OFR2 run on SrPd4Ag (space group F-43m), neutral V_{Sr}, supercell of 24 atoms finished: near-Fermi-level density of states (DOS, window half-width ≈ 0.4 eV) = 0.604 states/eV per atom
DFT (LDA) run on Ti4Co7Ge3Si3 (space group R3m), neutral Ge_{Co} (6-fold site), supercell of 34 atoms finished: near-Fermi-level density of states (DOS, window half-width ≈ 0.4 eV) = 0.811 states/eV per atom
r²SCAN+D3(BJ) run on Mg3Y3AuCu2 (space group P31m) finished: near-Fermi-level density of states (DOS, window half-width ≈ 0.4 eV) = 0.802 states/eV per atom
DFT-PBEsol run on Ba6PtAu2Zn (space group R3), neutral Au vacancy (next to 6 Ba and 1 Pt), 30-atom cell finished: near-Fermi-level density of states (DOS, window half-width ≈ 0.4 eV) = 0.843 states/eV per atom
DFT-PBEsol run on Ta8CuN9 (space group R3m), middle pair finished: near-Fermi-level density of states (DOS, window half-width ≈ 0.4 eV) = 0.269 states/eV per atom, binding energy Eb of the defect pair (negative for attraction) = 0.388 eV
DFT-HSE06 run on Mg4Rh2AuCu (space group R-3m), neutral Rh_{Cu}, supercell of 32 atoms finished: near-Fermi-level density of states (DOS, window half-width ≈ 0.4 eV) = 0.257 states/eV per atom
DFT-PBEsol run on Ca2Pt2GaSn3 (space group Cm), neutral V_{Ga}, supercell of 32 atoms finished: near-Fermi-level density of states (DOS, window half-width ≈ 0.4 eV) = 0.351 states/eV per atom
HSE06+D3(BJ) run on TaW4S8Se2 (space group P1) (remark: doubtful: the average over energy may be far from the value at the Fermi level itself, and can even change the other way) finished: near-Fermi-level density of states (DOS, window half-width ≈ 0.4 eV) = 0.172 states/eV per atom
DFT-r2SCAN run on TiNbGaC (space group P63mc) finished: near-Fermi-level density of states (DOS, window half-width ≈ 0.4 eV) = 0.323 states/eV per atom
r²SCAN+SOC run on Ca4Ag2InGa (space group R-3m), Hg_{Ga}, 1 out of 4 finished: near-Fermi-level density of states (DOS, window half-width ≈ 0.4 eV) = 0.583 states/eV per atom
BLYP run on Ta4Mo2ZnGa3 (space group Amm2) finished: near-Fermi-level density of states (DOS, window half-width ≈ 0.4 eV) = 0.349 states/eV per atom
DFT-PBEsol run on La8P3Se5 (space group R-3m), neutral V_{Se} (site 1 of 3), supercell of 32 atoms finished: near-Fermi-level density of states (DOS, window half-width ≈ 0.4 eV) = 0.506 states/eV per atom
r²SCAN-L run on Ti2WRu (space group P4/mmm) finished: near-Fermi-level density of states (DOS, window half-width ≈ 0.4 eV) = 0.863 states/eV per atom
DFT-r2SCAN run on SrCd6Zn2Ag2 (space group Amm2) finished: near-Fermi-level density of states (DOS, window half-width ≈ 0.4 eV) = 0.365 states/eV per atom, G_Hill = 17.60 GPa, VRH Young's modulus = 48.04 GPa, ν_VRH = 0.365, longitudinal sound velocity vl (polycrystalline) = 3.276 km s⁻¹, transverse wave speed cT in a polycrystalline solid = 1.511 km s⁻¹
DFT-HSE06 run on Ca2Mg3Y (space group P4/mmm), Cd_{Mg} (14-fold site), 1 out of 12 finished: near-Fermi-level density of states (DOS, window half-width ≈ 0.4 eV) = 0.718 states/eV per atom
DFT (LDA) run on Y5InSe4 (space group I4/m) finished: near-Fermi-level density of states (DOS, window half-width ≈ 0.4 eV) = 0.373 states/eV per atom
DFT-PBEsol run on Sc2FeRh5B2 (space group P4/mbm), Co_{Rh} (14-fold site), 1 out of 20 finished: near-Fermi-level density of states (DOS, window half-width ≈ 0.4 eV) = 0.470 states/eV per atom, spin polarisation in the vicinity of the Fermi level = -19.04 %, total spin moment ms of the cell = 17.21 Bohr magnetons, highest spin magnetic moment among all atomic sites = 3.179 Bohr magnetons
BLYP run on MgScAg10 (space group Imm2) finished: near-Fermi-level density of states (DOS, window half-width ≈ 0.4 eV) = 0.419 states/eV per atom
DFT-HSE06 run on NbPt2 (space group Immm) finished: near-Fermi-level density of states (DOS, window half-width ≈ 0.4 eV) = 0.429 states/eV per atom
r²SCAN+SOC run on In2S (space group R-3m), Tl_{In} (3-fold site), 1 out of 16 finished: near-Fermi-level density of states (DOS, window half-width ≈ 0.4 eV) = 0.314 states/eV per atom
DFT-PBEsol run on Nb2C (space group P-3m1), Cu_{Nb}, 1 out of 18 finished: near-Fermi-level density of states (DOS, window half-width ≈ 0.4 eV) = 0.482 states/eV per atom
DFT-PBEsol run on Sc4IrNiCu2 (space group R-3m), neutral Sc_{Cu}, supercell of 32 atoms finished: near-Fermi-level density of states (DOS, window half-width ≈ 0.4 eV) = 0.754 states/eV per atom
DFT-r2SCAN run on Sc3Cu (space group Immm) finished: near-Fermi-level density of states (DOS, window half-width ≈ 0.4 eV) = 1.079 states/eV per atom
BEEF-vdW run on Ti3Ag3S8 (space group R-3m) finished: near-Fermi-level density of states (DOS, window half-width ≈ 0.4 eV) = 0.355 states/eV per atom
DFT-HSE06 run on Mg4In2N (space group I41/amd), neutral V_{Mg} (11-fold site), supercell of 28 atoms finished: near-Fermi-level density of states (DOS, window half-width ≈ 0.4 eV) = 0.219 states/eV per atom
DFT-PBEsol run on MgV2O4 (space group I41/amd), Cd_{V}, 1 out of 8 finished: near-Fermi-level density of states (DOS, window half-width ≈ 0.4 eV) = 0.580 states/eV per atom, spin polarisation in the vicinity of the Fermi level = 0.14 %, total spin moment ms of the cell = 1.256 Bohr magnetons, highest spin magnetic moment among all atomic sites = 1.314 Bohr magnetons
DFT-PBEsol run on ZrWO4 (space group I41/amd), neutral Ne_{i}, supercell of 24 atoms finished: near-Fermi-level density of states (DOS, window half-width ≈ 0.4 eV) = 0.617 states/eV per atom
r²SCAN+D3(BJ)-ATM+SOC run on TaMoS4 (space group R3m), neutral H_{i}, supercell of 24 atoms finished: near-Fermi-level density of states (DOS, window half-width ≈ 0.4 eV) = 0.233 states/eV per atom
DFT-PBEsol run on NbVB (space group I4/mmm), neutral N_{i}, supercell of 30 atoms finished: near-Fermi-level density of states (DOS, window half-width ≈ 0.4 eV) = 0.408 states/eV per atom
DFT-r2SCAN run on TiPt6In (space group P4/mmm), neutral In vacancy, 32-atom cell finished: near-Fermi-level density of states (DOS, window half-width ≈ 0.4 eV) = 0.592 states/eV per atom
DFT-PBEsol run on Sr2Zn3InAl4 (space group C222) finished: near-Fermi-level density of states (DOS, window half-width ≈ 0.4 eV) = 0.323 states/eV per atom
DFT (LDA) run on Ca2RhIn8 (space group P4/mmm), neutral V_{In} (site 3 of 3), supercell of 33 atoms finished: near-Fermi-level density of states (DOS, window half-width ≈ 0.4 eV) = 0.444 states/eV per atom